{"compound": "Mg at the Σ17 (410)[001] symmetric tilt grain boundary in fcc Cu", "system": "substituting for Cu, 1.26 solute atoms per nm²", "method": "LAK + Landauer transport", "remark": "the same calculation in r2SCAN missed its lab check on pure metals' clean boundaries; may not be converged", "excess specific resistance relative to the clean boundary [fΩ m²]": 0.001, "RA product [fΩ m²]": 0.134, "average electron reflection coefficient [%]": 13.2, "Landauer conductance per unit cross-sectional area [×10¹⁵ S/m²]": 0.9829}
{"compound": "(011)-twinned MnP-type NiSi with Ni replaced by Cl at the twin boundary", "system": "3.01 solute atoms per nm²", "method": "r2SCAN + Landauer transport", "remark": "this method missed its lab check on pure metals' clean boundaries; may not be converged", "excess specific resistance relative to the clean boundary [fΩ m²]": 0.72, "RA product [fΩ m²]": 2.56, "average electron reflection coefficient [%]": 59.1, "Landauer conductance per unit cross-sectional area [×10¹⁵ S/m²]": 0.2306}
{"compound": "RuAl bicrystal (CsCl structure type) with Al atoms replaced by Cl at its Σ9 (221)[1-10] symmetric tilt boundary", "system": "1.25 solute atoms per nm²", "method": "r2SCAN + Landauer transport", "remark": "this method missed its lab check on pure metals' clean boundaries; may not be converged", "excess specific resistance relative to the clean boundary [fΩ m²]": 0.271, "RA product [fΩ m²]": 1.12, "average electron reflection coefficient [%]": 60.7, "Landauer conductance per unit cross-sectional area [×10¹⁵ S/m²]": 0.5416}
{"compound": "Co at the Σ5 (210)[001] symmetric tilt grain boundary of Rh (fcc)", "system": "substituting for Rh, 6.19 solute atoms per nm²", "method": "r2SCAN + Landauer transport", "remark": "this method missed its lab check on pure metals' clean boundaries; what a magnetic solute adds depends strongly on the functional; may not be converged", "excess specific resistance relative to the clean boundary [fΩ m²]": 0.266, "RA product [fΩ m²]": 0.575, "average electron reflection coefficient [%]": 57.5, "Landauer conductance per unit cross-sectional area [×10¹⁵ S/m²]": 1.001}
{"compound": "interstitial B at the Σ11 (113)[1-10] symmetric tilt grain boundary in fluorite CoSi2", "system": "1.07 solute atoms per nm²", "method": "r2SCAN + Landauer transport", "remark": "this method missed its lab check on pure metals' clean boundaries; may not be converged", "excess specific resistance relative to the clean boundary [fΩ m²]": 0.4, "RA product [fΩ m²]": 2.39, "average electron reflection coefficient [%]": 65.7, "Landauer conductance per unit cross-sectional area [×10¹⁵ S/m²]": 0.2750}
{"compound": "Si at the Σ17 (530)[001] symmetric tilt grain boundary in bcc Mo", "system": "substituting for Mo, 3.46 solute atoms per nm²", "method": "r2SCAN + Landauer transport", "remark": "this method missed its lab check on pure metals' clean boundaries; may not be converged", "excess specific resistance relative to the clean boundary [fΩ m²]": -0.029, "RA product [fΩ m²]": 0.831, "average electron reflection coefficient [%]": 49.9, "Landauer conductance per unit cross-sectional area [×10¹⁵ S/m²]": 0.6005}
{"compound": "Mg at the (10-11)[1-210] symmetric tilt grain boundary in hcp Ru", "system": "substituting for Ru, 2.53 solute atoms per nm²", "method": "PBEsol + Landauer transport", "remark": "the same calculation in r2SCAN missed its lab check on pure metals' clean boundaries; may not be converged", "excess specific resistance relative to the clean boundary [fΩ m²]": 0.306, "RA product [fΩ m²]": 0.590, "average electron reflection coefficient [%]": 48.8, "Landauer conductance per unit cross-sectional area [×10¹⁵ S/m²]": 0.8267}
{"compound": "B at the Σ9 (221)[1-10] symmetric tilt boundary in face-centred cubic Ir", "system": "interstitial, 2.25 solute atoms per nm²", "method": "r2SCAN + Landauer transport", "remark": "this method missed its lab check on pure metals' clean boundaries; may not be converged", "excess specific resistance relative to the clean boundary [fΩ m²]": 0.036, "RA product [fΩ m²]": 0.670, "average electron reflection coefficient [%]": 56.8, "Landauer conductance per unit cross-sectional area [×10¹⁵ S/m²]": 0.8474}
{"compound": "substitutional Ni on Al sites at the Σ3 (111)[1-10] STGB in CsCl-structured NiAl", "system": "7.04 solute atoms per nm²", "method": "PBEsol + Landauer transport", "remark": "the same calculation in r2SCAN missed its lab check on pure metals' clean boundaries; may not be converged", "excess specific resistance relative to the clean boundary [fΩ m²]": 0.543, "RA product [fΩ m²]": 1.22, "average electron reflection coefficient [%]": 57.0, "Landauer conductance per unit cross-sectional area [×10¹⁵ S/m²]": 0.4661}
{"compound": "Mo-site Si in the (112)[1-10] symmetric tilt GB of MoSi2 (C11b)", "system": "4.89 solute atoms per nm²", "method": "r2SCAN + Landauer transport", "remark": "this method missed its lab check on pure metals' clean boundaries; may not be converged; sensitive to the cell, as the crystal has few channels", "excess specific resistance relative to the clean boundary [fΩ m²]": -6.9, "RA product [fΩ m²]": 7.95, "average electron reflection coefficient [%]": 50.8, "Landauer conductance per unit cross-sectional area [×10¹⁵ S/m²]": 0.06399}
{"compound": "S in the asymmetric 52.2° Σ75 (3 -4 0)/(2 -11 10) boundary of a bcc W bicrystal", "system": "lowest arrangement found, 2.66 solute atoms per nm²", "method": "r2SCAN + Landauer transport", "remark": "this method missed its lab check on pure metals' clean boundaries", "excess specific resistance relative to the clean boundary [fΩ m²]": 0.21, "RA product [fΩ m²]": 1.84, "mean electron reflection probability for incidence from the (3 -4 0) grain [%]": 59.8, "mean electron reflection probability for incidence from the (2 -11 10) grain [%]": 60.2, "Landauer conductance per unit cross-sectional area [×10¹⁵ S/m²]": 0.3263}
{"compound": "Mn_Al substitution at the Σ5 (210)[001] STGB in Cu3Au-type Al3Sc", "system": "2.68 solute atoms per nm²", "method": "r2SCAN + Landauer transport", "remark": "this method missed its lab check on pure metals' clean boundaries; what a magnetic solute adds depends strongly on the functional; may not be converged", "excess specific resistance relative to the clean boundary [fΩ m²]": 0.78, "RA product [fΩ m²]": 2.32, "average electron reflection coefficient [%]": 57.2, "Landauer conductance per unit cross-sectional area [×10¹⁵ S/m²]": 0.2466}
{"compound": "interstitial C at the (011) twin boundary of C54-TiSi2", "system": "3.53 solute atoms per nm², with a the shortest axis and c the longest", "method": "r2SCAN + Landauer transport", "remark": "this method missed its lab check on pure metals' clean boundaries", "excess specific resistance relative to the clean boundary [fΩ m²]": 1.23, "RA product [fΩ m²]": 2.05, "average electron reflection coefficient [%]": 55.6, "Landauer conductance per unit cross-sectional area [×10¹⁵ S/m²]": 0.2715}